RbNaCdO2 (C2/c), (001) surface, 9.6 Å film by BEEF-vdW -> theoretical smallest direct gap 1.236 eV
triclinic AgP2F12 (P-1), two-dimensional structure, 2 layers thick by rVV10 -> cleavage energy 0.2 J/m²
rhombohedral Ga4AlN2As3 (11-20) (R3m), 3.7-Å-thick slab by HISS -> theoretical smallest direct gap 3.050 eV
CoPt, (001) slab, thickness ~7 Å, Pd replacing the outermost Pt atoms by HSE -> work function 5.0 eV